* freestanding ZrO2 membrane with (101) faces and 6 cation layers, derived from the tetragonal P42/nmc polymorph, orientation given for a 3.6 × 3.6 × 5.2 Å bulk cell, uncapped, yttrium doping in the outermost cation plane, 2 Y in place of Zr with 1 oxygen vacancy per 45 Å² cell: r2SCAN+rVV10 (remark: not checked against measurements) mean bond-vector displacement upon doping in cation plane 1 from the face nearest the dopants 0.48 angstrom, mean bond-vector displacement upon doping in cation plane 2 from the face nearest the dopants 0.25 angstrom, mean bond-vector displacement upon doping in cation plane 3 from the face nearest the dopants 0.07 angstrom, mean bond-vector displacement upon doping in cation plane 4 from the face nearest the dopants 0.02 angstrom, mean bond-vector displacement upon doping in cation plane 5 from the face nearest the dopants 0.02 angstrom, mean bond-vector displacement upon doping in cation plane 6 from the face nearest the dopants 0.05 angstrom
* freestanding anatase (I41/amd) TiO2 (101) slab with 6 cation layers, 2×1 cell, bare, 2 Lu and 1 V_O per 39 Å² cell with Lu substituted for Ti, dopants in the middle layers: r2SCAN+rVV10 (remark: not checked against measurements) mean doping-induced bond-vector change in cation layer 1 from the surface, averaged over both faces 0.04 angstrom, mean doping-induced bond-vector change in cation layer 2 from the surface, averaged over both faces 0.15 angstrom, mean doping-induced bond-vector change in cation layer 3 from the surface, averaged over both faces 0.47 angstrom
* unsupported (-111) nanosheet comprising 6 cationic layers of m-HfO2 (P21/c), with 2 H2O taken up on each face, doped with 1 Ti for Hf per 44 Å² cell, dopants in the middle layers: r2SCAN+rVV10 (remark: not checked against measurements) mean doping-induced bond-vector change in cation layer 1 from the surface, averaged over both faces 0.01 angstrom, mean doping-induced bond-vector change in cation layer 2 from the surface, averaged over both faces 0.02 angstrom, mean doping-induced bond-vector change in cation layer 3 from the surface, averaged over both faces 0.06 angstrom
* unsupported (-111) nanosheet comprising 6 cationic layers of m-ZrO2 (P21/c), bare, Al_Zr and H_i co-doping, 1 and 1 per 44 Å² cell, dopants in the first cation layer at the surface: r2SCAN+rVV10 (remark: not checked against measurements) mean bond-vector displacement upon doping in cation plane 1 from the face nearest the dopants 0.39 angstrom, mean bond-vector displacement upon doping in cation plane 2 from the face nearest the dopants 0.18 angstrom, mean bond-vector displacement upon doping in cation plane 3 from the face nearest the dopants 0.07 angstrom, mean bond-vector displacement upon doping in cation plane 4 from the face nearest the dopants 0.04 angstrom, mean bond-vector displacement upon doping in cation plane 5 from the face nearest the dopants 0.02 angstrom, mean bond-vector displacement upon doping in cation plane 6 from the face nearest the dopants 0.01 angstrom
* Pca2_1 HfO2 (001) slab in vacuum (6 cation layers), c as the polar axis, (1×2) cell, adsorbates: 2 OH⁻ (positive face) and 2 H⁺ (negative face), defects per 52 Å² cell: 2 La_Hf and 1 V_O, dopant site: outermost cation layer at the negative polar face: r2SCAN+rVV10 (remark: not checked against measurements; includes a lasting rearrangement of the host) mean doping-induced bond-vector change in cation layer 1 from the positive polar face 0.01 angstrom, mean doping-induced bond-vector change in cation layer 2 from the positive polar face 0.02 angstrom, mean doping-induced bond-vector change in cation layer 3 from the positive polar face 0.04 angstrom, mean doping-induced bond-vector change in cation layer 4 from the positive polar face 0.17 angstrom, mean doping-induced bond-vector change in cation layer 5 from the positive polar face 0.45 angstrom, mean doping-induced bond-vector change in cation layer 6 from the positive polar face 0.96 angstrom